- U in Cmcm: PBEsol DOS within ~0.2 eV of E_F 2.056 states/eV per atom, mean Fermi velocity ⟨v_F⟩ 2.871 10⁵ m/s, polycrystalline shear modulus in the Voigt-Reuss-Hill approximation 127.2 GPa, E_VRH 305.6 GPa, polycrystalline Poisson's ratio ν (Hill average) 0.202, aggregate compressional wave velocity V_P 4.052 km s⁻¹ [experiment: shear modulus = 75.8 GPa, Young's modulus = 207 GPa (298 K), Poisson's ratio = 0.23 (polycrystal, 298 K, as cast), longitudinal speed of sound = 3.45 km/s]
- CoNiW2P4 in P-3m1: PBEsol+DMFT maximum long-time d-shell magnetic moment in the paramagnetic phase 0.090 μ_B, max. instantaneous d moment 1.308 μ_B, quasiparticle mass renormalization 1.119
- Au6In2Ge in C2/m, keeping the Au6In2Ag lattice: r2SCAN calculated bandgap 0.00 eV
- CuIn2Bi in R3m, under biaxial strain of +1.2% in the (0001) plane: HSE06 calculated bandgap 0.00 eV
- RbLaS2 in R-3m: rMGGAC hole eff. mass (directional harmonic avg.) 0.882 m₀
- Sc5P4S in I4/mmm, 6 GPa: HSE06 DOS within ~0.2 eV of E_F 0.148 states/eV per atom
- Y3CoAlS7 in P63: HLE16 net magnetization 0.25 μ_B/atom
- Na2MnF6 in P-31m, NSP calculation: r2SCAN volume 12.1 Å^3/atom
- ordered Au4AgIn0.5Ga0.5 in P2/m: HSE06 calculated bandgap 0.00 eV
- CsAgBr2 in P4/nmm: optB88-vdW average electron effective mass 0.27 m₀
- Pt in R-3m, (0001)-plane biaxial strain: +2%, cell clamped out of plane: MEAM (force field) elastic strain energy 21.87 meV/atom, mean in-plane normal stress in the tension-positive convention 10.91 GPa
- Pd6SbTe2 in I4mm, 10 GPa: HSE06 volume 17.6 Å^3/atom